DFT results

PBE+D3(BJ) gives monoclinic Bi3SbSeTe5 (space group Pm) an E_form of -0.22 eV per atom.
DFT-PBE gives a neutral La-on-Ga antisite in rhombohedral LaGaO3 (space group R-3c) (30-atom cell, from the pure elements) (remark: doubtful: it includes the strain energy of another functional's geometry) a ΔE_f of 1.19 eV.
DFT (LDA) predicts that the MnP-type NiSi (001) surface (space group Pnma) (t_film = 8.4 Å) has a vacuum work function of 4.55 eV. When NiSi (Pnma) is measured, the work function is 4.82 eV.
DFT-PBEsol predicts that the β-Sn (100) surface (space group I4_1/amd) (t_film = 8.7 Å) has an average nearest-neighbor distance of 2.971 Å, a geometric slab thickness excluding atomic radii of 5.567 Å and a minimum distance between any two atoms of 2.958 Å.
PET-OMat-S (machine-learned potential) predicts that the α-Hf (11-20) surface (t_film = 4.8 Å) has a surface energy γ of 1.73 J/m².
DFT-r2SCAN gives a Cu atom occupying a Ni lattice site in orthorhombic MnNiF4 (space group Cmmm) (1 out of 4) a net magnetic moment of the simulation cell (spin only) of 13 μ_B and a maximum local spin moment of 4.112 μ_B.
PET-OMat-S (machine-learned potential) gives the rhombohedral GaAlO3 (11-20) surface (space group R3c) (t_film = 7.3 Å) a surface energy γ of 1.52 J/m².
DFT-r2SCAN predicts that a neutral Ta vacancy in a sheet of TaS2 (36-atom cell) has a thickness excluding van der Waals radii of 3.016 Å, an average outward displacement of the defect's nearest neighbors of 0.033 Å and a maximum displacement of a host atom from its unrelaxed position of 0.137 Å.